a free-standing (011) film of 8 cation layers cut from polar orthorhombic (Pca21) ZrO2, polar axis c, with 1 × (F⁻ added on the positive face and O replaced by F on the negative face) per 38 Å² cell | r2SCAN+rVV10 (remark: not checked against measurements) | cation layer 7 effective coordination number (layers numbered from the +P face) 6.8 | cation layer 8 effective coordination number (layers numbered from the +P face) 5.2
a free-standing (010) film of 12 cation layers cut from θ (C2/m) Al2O3, indexed on a 11.8 × 2.9 × 5.6 Å cell, bare | r2SCAN+rVV10 (remark: not checked against measurements) | layer-resolved ECoN, cation layer 7 from the higher-E_vac surface 4.9 | layer-resolved ECoN, cation layer 8 from the higher-E_vac surface 4.9 | layer-resolved ECoN, cation layer 9 from the higher-E_vac surface 4.9 | layer-resolved ECoN, cation layer 10 from the higher-E_vac surface 4.8 | layer-resolved ECoN, cation layer 11 from the higher-E_vac surface 4.4 | layer-resolved ECoN, cation layer 12 from the higher-E_vac surface 3.7